Calculated properties

At the DFT (r2SCAN) level, MnFe2CoPt4 [P4/mmm] (remark: the magnetic order is undecided) shows a largest local moment of 3.99 μB, a spontaneous magnetization of 0.54 T, an abs((N_↑ − N_↓)/(N_↑ + N_↓)) at EF of 67 % and a magnetic energy difference ΔE = E_other − EFM (lowest-energy other order) of -34 meV per magnetic atom.
At the r²SCAN+rVV10 level, MgF2 [P-31m] (non-spin-polarized) shows a formation enthalpy of -3.83 eV/atom. In the lab, MgF2 (sellaite, P42/mnm) shows a formation enthalpy of -1124.2 kJ/mol (298 K).
According to r²SCAN+rVV10, ZrSe2S (001) [P21/m] has a surface energy σ of 0.17 J/m^2.
According to G₀W₀@r²SCAN (with r²SCAN's spin-orbit coupling added), BiAlO4 [I41md] has a calculated lowest direct energy gap at the G0W0 level including spin–orbit interaction of 1.73 eV and a calculated energy difference between the lowest direct and fundamental quasiparticle gaps (G₀W₀ including spin–orbit coupling) of 0.00 eV.